Calculated properties

At the HISS level, an O vacancy near the interface of amorphous SiO2 on β-Ga2O3(-201) (1.7 Å into the β-Ga2O3 from interface 1, at a site bonded to 3 Ga) (remark: one site in one model; a metastable level in HSE06; a nearby site is lower; a lower state of another sort isn't counted; not converged with the cell's size; the same calculation in HSE06 missed its lab check) shows a (+2/+1) defect level above EV of β-Ga2O3 of 3.75 eV. At the TASK level, a near-interface O vacancy in a-Al2O3/β-Ga2O3(-201) (at a depth of 6.0 Å inside the β-Ga2O3, measured from interface 1) (remark: one site in one model; the same calculation in HSE06 missed its lab check) shows a (+2/0) defect level above EV of β-Ga2O3 of 2.47 eV.